According to HSE06, cubic W5Nb3 [No. 229] (ε_biax = -2.4% in the (001) plane) has a DOS near EF (about ±0.2 eV) of 0.391 states/eV per atom, a strain energy per atom of 27.06 meV per atom and a mean in-plane stress σ∥ (positive = tensile) of -11.97 GPa.

According to r²SCAN, Ag2In5 [C2/m] (on the lattice of Cu2In5) has a DOS near EF (about ±0.2 eV) of 0.378 states/eV per atom.